{"compound": "4H-silicon carbide", "space_group": "P6₃mc, hexagonal", "system": "Ge substituting for C, 4H, C(h) site, charge state +2, 2 unpaired electrons, free-carrier scattering neglected, defect concentration 1×10²⁰ cm⁻³, directionally averaged", "method": "r²SCAN + T-matrix and Boltzmann transport", "remark": "this method missed its lab check on dopants that give free carriers; the defect's scattering is probably a little low; leaves out scattering by the defect's spin or reorientation; rough, as its electronic state depends on the k-points; the force constants are rough; sensitive to a small gap between the defect's levels", "κL (300 K, defect IFC perturbation only) [W/mK]": 160}
{"compound": "Ta", "space_group": "Im-3m", "system": "free-standing 1.73 nm diameter [111] nanowire, 37 atoms per repeat, 300 K, current along the wire", "method": "PBEsol on rescaled r²SCAN geometries", "remark": "not checked against measurements; functionals differ widely on its moments; its moments gain little, and may vanish with more k-points; the k-mesh may miscount a channel", "ballistic Landauer conductance [G₀]": 22.2, "Sharvin conductance per unit area [×10¹⁵ S/m²]": 0.747, "Sharvin conductance per unit area relative to the bulk value": 0.415, "conductivity relative to bulk at the same constant relaxation time": 0.230}